HSE06 + spin-orbit coupling predicts that p-type carriers in γ-Mg2SiO4 has a Seebeck coefficient at 600 K (doping 1e+18 per cm³) of 900 μV/K, a Seebeck coefficient at 600 K (doping 1e+19 per cm³) of 701 μV/K, a Seebeck coefficient at 600 K (doping 1e+20 per cm³) of 503 μV/K and a Seebeck coefficient at 600 K (doping 1e+21 per cm³) of 304 μV/K.

HSE06 + spin-orbit coupling predicts that electron carriers in cubic Ag3PS4 [P-43n] has a Seebeck coefficient at 600 K (doping 1e+18 per cm³) of -399 μV/K, a Seebeck coefficient at 600 K (doping 1e+19 per cm³) of -210 μV/K and a Seebeck coefficient at 600 K (doping 1e+20 per cm³) of -71 μV/K.

r2SCAN + spin-orbit coupling predicts that p-type carriers in rhombohedral ordered In0.5Al0.5BO3 [R-3] has a Seebeck coefficient at 600 K (doping 1e+18 per cm³) of 863 μV/K, a Seebeck coefficient at 600 K (doping 1e+19 per cm³) of 664 μV/K, a Seebeck coefficient at 600 K (doping 1e+20 per cm³) of 466 μV/K and a Seebeck coefficient at 600 K (doping 1e+21 per cm³) of 270 μV/K.

HSE06 + spin-orbit coupling gives p-type carriers in rhombohedral CaZr4(PO4)6 [R-3] (remark: The holes are so heavy that they may hop rather than move in bands, which the calculation assumes) a Seebeck coefficient at 600 K (doping 1e+18 per cm³) of 764 μV/K, a Seebeck coefficient at 600 K (doping 1e+19 per cm³) of 566 μV/K, a Seebeck coefficient at 600 K (doping 1e+20 per cm³) of 368 μV/K and a Seebeck coefficient at 600 K (doping 1e+21 per cm³) of 177 μV/K.

HSE06 + spin-orbit coupling gives electron carriers in anti-Ruddlesden–Popper Ca4As2O [I4/mmm] a Seebeck coefficient at 600 K (doping 1e+18 per cm³) of -452 μV/K, a Seebeck coefficient at 600 K (doping 1e+19 per cm³) of -258 μV/K and a Seebeck coefficient at 600 K (doping 1e+20 per cm³) of -99 μV/K.

HSE06 + spin-orbit coupling gives p-type carriers in orthorhombic BaZnCl4 [Pbcn] a Seebeck coefficient at 600 K (doping 1e+18 per cm³) of 732 μV/K, a Seebeck coefficient at 600 K (doping 1e+19 per cm³) of 534 μV/K, a Seebeck coefficient at 600 K (doping 1e+20 per cm³) of 339 μV/K and a Seebeck coefficient at 600 K (doping 1e+21 per cm³) of 169 μV/K.

HSE06 + spin-orbit coupling gives p-type carriers in triclinic BaAu2GeSeS3 [P1] a Seebeck coefficient at 600 K (doping 1e+18 per cm³) of 507 μV/K, a Seebeck coefficient at 600 K (doping 1e+19 per cm³) of 311 μV/K and a Seebeck coefficient at 600 K (doping 1e+20 per cm³) of 132 μV/K.

r2SCAN + spin-orbit coupling predicts that electron carriers in orthorhombic BiSF [Pnma] has a Seebeck coefficient at 600 K (doping 1e+18 per cm³) of -646 μV/K, a Seebeck coefficient at 600 K (doping 1e+19 per cm³) of -448 μV/K, a Seebeck coefficient at 600 K (doping 1e+20 per cm³) of -253 μV/K and a Seebeck coefficient at 600 K (doping 1e+21 per cm³) of -82 μV/K.